Calculated properties

With GGA-PBEsol, we obtain for the neutral Vac_Sb defect (10-fold site) in Au2InSb2Sn [R3m] (24-atom cell) an electronic DOS in a window of about ±0.4 eV centered on the Fermi energy of 0.432 states/eV per atom.